Calculated properties

S2SeZn3 (space group Cc), Se vacancy (V_Se) | DD-RSH-CAM | (2+/0) transition level above the valence band: 1.96 eV | (2+/0) transition level below the conduction band: 1.69 eV | acceptor ionization energy (0/1-): 3.07 eV | (0/1-) acceptor level below the conduction band: 0.58 eV | (1-/2-) double acceptor level above the valence band: 3.22 eV | (1-/2-) double acceptor level below the conduction band: 0.43 eV